Calculated properties

optB88-vdW//r2SCAN+rVV10 gives the reaction O-H* + SiH3(NiPr2) → O-SiH3* + HNiPr2 (SiH3(NiPr2) = (diisopropylamino)silane) on a-SiO2 with an OH site density of 4.1 sites/nm² (1.45 nm² cell) (remark: r2SCAN+rVV10 missed its lab check on barriers; one patch of a glass that a learned potential made; the reference surface relaxed to a lower form; the slab has a lower form) an activation barrier relative to the adsorbed state of 0.29 eV and an E_TS − E(separated reactants) of -1.09 eV.

r2SCAN+rVV10 predicts that the etch step (*N)2(*NH)SiH + HF(g) + H2O(g) → (*N)2(*NH)SiF + H2(g) + H2O(g) (HF replacing H, with H2O as the proton's relay) on β-Si3N4(0001) with 6.0 Si-H and 6.0 NH per nm² (1.50 nm² cell) (remark: this method missed its lab check on barriers) has an E_a from the adsorbed state of 1.56 eV, a transition-state energy vs. reactants at infinite separation of 0.54 eV and a reverse barrier height referenced to the adsorbed products of 2.56 eV.

r2SCAN+rVV10 predicts that the etch step (*Si)SiF3 + *Ge-F → *Si + *Ge + SiF4(g) (SiF4 leaving, with a neighbour's F; once the site has reacted with 2 F2; Ge in place of one of the site's Si neighbours) on mono-F-terminated Si(100)-(2×1) (one F bonded to each dimer atom) (1.18 nm² cell) (remark: this method missed its lab check on barriers) has an E_a of 0.77 eV and a reverse barrier height referenced to the adsorbed products of 1.08 eV.

RPBE//r2SCAN+rVV10 predicts that the reaction CH3* + H* → CH4(g) (recombinative desorption) at two neighbouring top atoms (Ge-CH3 and Ge-H) on otherwise H-terminated Ge(111) (1.25 nm² cell) (remark: r2SCAN+rVV10 missed its lab check on barriers) has an E_a of 2.38 eV and an E_b,rev referenced to the adsorbed products of 1.73 eV.

rev-vdW-DF2//r2SCAN+rVV10 predicts that the reaction NH2* + Hacac → acac* + NH3 (Hacac = acetylacetone (enol)) on NH2/NH3-terminated AlN(0001), with NH2 on 3/4 and NH3 on 1/4 of the topmost Al atoms (1.00 nm² cell) (remark: r2SCAN+rVV10 missed its lab check on barriers; from a constrained structure, not a true saddle; the polar slab has an unscreened field) has an activation barrier relative to the adsorbed state of 3.85 eV and an E_TS − E(separated reactants) of 3.33 eV.

PBE0-D3(BJ) on r2SCAN+rVV10 geometries gives the reaction Si-C + H2 → Si-H + H-C of one molecule with one Si-C bond in hydrogenated amorphous silicon carbonitride (a-SiCN:H, 39 at.% H, Si36N22C28H54 cell) (at the bond with the lowest transition state found) (remark: barely checked against measurements; the glass is a bond-switching model; probably about 0.2 eV too low, to judge by coupled cluster on molecules) a barrier to reaction from the molecule's energetically most favourable state beside the bond of 1.86 eV.

HSE06-D3(BJ)//r2SCAN+rVV10 gives the reaction N-H* + MoO2Cl2 → N-MoO2Cl* + HCl (first ligand exchange) on GaN(10-10), with one NH2 on each top Ga and one H on each top N (0.99 nm² cell) (remark: r2SCAN+rVV10 missed its lab check on barriers; a higher saddle may lie on the way) an E_a from the adsorbed state of 0.67 eV, a saddle-point energy relative to the separated reactants of -1.24 eV, an E_b,rev referenced to the adsorbed products of 0.75 eV and an energetic span of the reaction path, desorption included (largest rise from any state to a later one) of 1.59 eV.

HSE06-D3(BJ)//r2SCAN+rVV10 gives the reaction Si-H* + MoO2Cl2 → Si-(MoO2Cl2·H)* on 4H-SiC(0001), with one H on each top Si atom (0.98 nm² cell) (remark: r2SCAN+rVV10 missed its lab check on barriers; on the hexagonally stacked one of this polytype's two terraces) an activation barrier relative to the adsorbed state of 1.04 eV and an E_TS − E(separated reactants) of 0.54 eV.

rev-vdW-DF2//r2SCAN+rVV10 predicts that the reaction MoCl5 → MoCl4* + Cl* at a full inhibitor layer of thiophene (bound by thiophene → C4H4S*; 2.7 per nm²) on clean W(110) (1.48 nm² cell) (remark: not checked against measurements; from a constrained structure, not a true saddle; the adsorbed precursor is ionized, so this holds only at about one per cell) has an activation barrier relative to the adsorbed state of 0.64 eV.

RPBE//r2SCAN+rVV10 gives the reaction C4H10O3P* + H2 → BuPO3H2 + H* at a full inhibitor layer of butylphosphonic acid (bound by BuPO3H2 → PC4H10O3* + ½ H2; 5.4 per nm²) on clean Cu(111) (1.48 nm² cell) (remark: r2SCAN+rVV10 missed its lab check on layers' densities and losses; includes a rearrangement of the surface; other bonds change too; the saddle may be that of another motion; the top comes before the co-reactant splits) an activation barrier relative to the adsorbed state of 1.45 eV.

HSE06-D3(BJ)//r2SCAN+rVV10 predicts that the reaction O-H* + SiMe2(tBu)(NMe2) → O-SiMe2(tBu)* + HNMe2 (SiMe2(tBu)(NMe2) = (tert-butyl)(dimethylamino)dimethylsilane) on a-HfO2 with an OH site density of 6.7 sites/nm² (1.19 nm² cell) (remark: r2SCAN+rVV10 missed its lab check on barriers; one patch of a glass that a learned potential made) has an activation barrier relative to the adsorbed state of 1.46 eV and an E_TS − E(separated reactants) of 0.13 eV.

rev-vdW-DF2//r2SCAN+rVV10 predicts that the reaction O-H* + HfCl4 → O-HfCl3* + HCl (first ligand exchange) on amorphous Al2O3 surface bearing 7.2 OH groups per nm² (1.11 nm² cell) (remark: r2SCAN+rVV10 missed its lab check on barriers; one patch of a glass that a learned potential made; other bonds change too; the saddle may be that of another motion) has an E_a from the adsorbed state of 0.81 eV, a saddle-point energy relative to the separated reactants of -1.32 eV, a reverse barrier from an intermediate of 0.11 eV and an energetic span of the reaction path, desorption included (largest rise from any state to a later one) of 1.01 eV.